Calculated properties

Compound & System & Functional & Remark & Highest harmonic vibrational frequency of H [1/cm] & QTAIM charge of H [e] \\
\hline
H interstitial in amorphous In-W-O (In:W = 5:1) & In–H–In bridge in charge state -1, bonds of 1.78 and 2.23 Å, min. H···O separation 2.49 Å & r²SCAN & a learned potential made the glass; this method's wavenumbers just missed their lab check & 1667 & -0.46 \\
hydrogen-occupied oxygen vacancy (one H) in a-In-Sn-Zn-O, metal atomic ratio In:Sn:Zn = 1:1:1 & In–H–In bridge in charge state -1, bonds of 1.97 and 2.02 Å, min. H···O separation 2.63 Å & r²SCAN & a learned potential made the glass; this method's wavenumbers just missed their lab check & 1124 & -0.49 \\
H interstitial in amorphous In-Ge-O (In:Ge = 5:1) & -1 charge state, H–In bond length 1.77 Å, shortest H···O distance 2.40 Å & r²SCAN & a learned potential made the glass; this method's wavenumbers just missed their lab check & 1637 & -0.42 \\